DFT results

Formula; Case; Method; Remark; Result
amorphous InGaZnO4 with 6.9 OH per nm²; reaction OH* + AcOH → OAc* + H2O (surface group's replacement), 1.16 nm² cell; r²SCAN+rVV10; one patch of a glass that a learned potential made; "slab HOMO energy vs. vacuum before reaction -5.86 eV; E_LUMO of the slab vs. vacuum (before the step) -3.99 eV; μ_z(TS) − μ_z(initial surface) per cell with z pointing out of the surface 0.28 e Å"
H-covered In0.5Ga0.5P(001)-2×2; "reaction Zn(C2H5)2(g) + H* → ZnC2H5* + C2H6(g) (exchange with a surface group; the molecule's C atom bonds to the surface group's H atom, and the rest of the molecule stays on the surface) at a surface P atom, one H on each dimer, 1.28 nm² cell"; r²SCAN+rVV10; "its k-points omit Γ, so the gap may be too wide; one random arrangement of the alloy"; "slab HOMO energy vs. vacuum before reaction -5.09 eV; E_LUMO of the slab vs. vacuum (before the step) -3.35 eV; vacuum-aligned highest occupied eigenvalue of the slab in the final state without any gas-phase product -4.84 eV"
α-cristobalite SiO2(101) with a single-silanol surface concentration of 4.9 × 10¹⁴ cm⁻²; "reaction O-W(NtBu)2(NMe2)* + H2 → O-WH(NtBu)2* + HNMe2 (co-reactant's ligand exchange; following O-H* + W(NtBu)2(NMe2)2 → O-W(NtBu)2(NMe2)* + HNMe2; the grafted W is bonded to one O of the surface), A_cell = 1.63 nm²"; r²SCAN+rVV10; -; "vacuum-aligned highest occupied eigenvalue of the slab in the final state without any gas-phase product -6.27 eV; position of the reacted slab's lowest empty electronic state relative to E_vac after release of any product gas -2.53 eV; Δμ_⊥ per cell after the step vs. the surface before it (positive outward, any gas product removed) -0.07 e Å"
(111)-oriented germanium in which every top surface atom carries one H atom; "etch step (*Ge)GeH3 → *GeH + GeH2(g) (GeH2 leaving; once the site has reacted with 2 H2), A_cell = 1.25 nm²"; r²SCAN+rVV10; its k-points omit Γ, so the gap may be too wide; "slab HOMO energy vs. vacuum before the reaction step -4.74 eV; energy of the lowest unoccupied state of the initial slab, referenced to vacuum -3.20 eV"
amorphous Si3N4 substrate covered with NH2 at 4.3 per nm² and NH at 4.3 per nm²; etch step (*N)2(*NH)Si(NH2) + HF(g) → (*N)(*NH)SiF(NH2) + *NH (HF breaking the Si-N back bond (to *N)), reaction site: Si, initial bonds to N: 1.71, 1.71, 1.81 and 1.85 Å, bond broken: 1.85 Å, cell area: 1.16 nm²; r²SCAN+rVV10; "one patch of a glass that a learned potential made; one site of one small amorphous model; the surface is metastable, as it has a lower form"; "slab HOMO energy vs. vacuum before the reaction step -4.52 eV; energy of the lowest unoccupied state of the initial slab, referenced to vacuum -0.78 eV"
4H-SiC(11-20) passivated with hydrogen except at the sites involved; "reaction GeH4(g) → GeH3* + H* (dissociative adsorption; GeH3 goes to the C atom and H to the Si atom) at two bonded surface atoms (bare Si and bare C), A_cell = 1.07 nm²"; r²SCAN+rVV10; its k-points omit Γ, so the gap may be too wide; "slab HOMO energy vs. vacuum before reaction -5.06 eV; E_LUMO of the slab vs. vacuum (before the step) -3.04 eV"
dimerized silicon (100)-(2×1) with one Si–H bond per dimer atom; reaction Si-H* + WCl5 → Si-WCl4* + HCl (ligand exchange on a hydrogen-ended surface), A_cell = 1.18 nm²; r²SCAN+rVV10; its k-points omit Γ, so the gap may be too wide; "slab HOMO energy vs. vacuum before reaction -5.25 eV; E_LUMO of the slab vs. vacuum (before the step) -3.56 eV; vacuum-aligned highest occupied eigenvalue of the slab in the final state without any gas-phase product -5.52 eV"
a-Si2N2O with coverages of 1.7 nm⁻² for NH2, 3.4 nm⁻² for OH and 3.4 nm⁻² for NH; etch step (*NH)2(*O)Si(OH) + H2O(g) → (*NH)(*O)Si(OH)2 + *NH2 (H2O breaking the Si-N back bond, with a neighbouring group of the surface as the proton's relay), site: Si, initial bonds: O 1.62 Å, O 1.66 Å, N 1.70 Å, N 1.73 Å, bond broken: 1.73 Å, cell area: 1.18 nm²; r²SCAN+rVV10; "one patch of a glass that a learned potential made; one site of one small amorphous model; the surface is metastable, as it has a lower form"; "slab HOMO energy vs. vacuum before the reaction step -5.58 eV; energy of the lowest unoccupied state of the initial slab, referenced to vacuum -1.14 eV"
(001) surface of monoclinic HfO2, hydroxylated with 7.6 bridging OH per nm²; "reaction O-H* + O-Mg(C5H5)* → (O)2Mg* + CpH (later ligand exchange; following O-H* + MgCp2 → O-Mg(C5H5)* + CpH; the grafted Mg is bonded to two O and one OH of the surface), A_cell = 1.06 nm²"; r²SCAN+rVV10; -; "slab HOMO energy vs. vacuum before reaction -5.82 eV; E_LUMO of the slab vs. vacuum (before the step) -2.57 eV; μ_z(TS) − μ_z(initial surface) per cell with z pointing out of the surface 0.52 e Å; net Hirshfeld charge on the reacting O centre at the saddle point -0.42 e"
Si0.5Ge0.5(100)(2×1) with two H per dimer (one on each atom); "etch step (*Ge)GeH3 → *GeH + GeH2(g) (GeH2 leaving; once the site has reacted with 2 H2), A_cell = 1.22 nm²"; r²SCAN+rVV10; "its k-points omit Γ, so the gap may be too wide; may include the relief of strain in an etched pit; one random arrangement of the alloy"; "vacuum-aligned highest occupied level of the product slab, free of gaseous products -5.09 eV; bottom of the slab's unoccupied states relative to vacuum at the end of the step, with any evolved gas removed -3.26 eV"